Calculations on O8PbSi2Sn in P2/m with PBEsol yield a compression modulus of 220 GPa. Calculations on CoNi5 in P-6m2 with PBEsol+DMFT yield a largest long-lived d-shell local moment in the paramagnetic state of 1.003 Bohr magnetons, a largest instantaneous d-shell magnetic moment of 1.683 Bohr magnetons and a QP mass enhancement of 2.309. With PBEsol, we obtain for Na2S5 in C2/m a transverse elastic wave velocity in the polycrystal of 2.111 km/s and a θD from the mean sound velocity of 259.0 K. With PBEsol, we obtain for AlO8ScTa2 in P2/m (remark: without LO-TO splitting) a highest phonon wavenumber at q = 0 (without LO–TO splitting) of 826 cm^-1.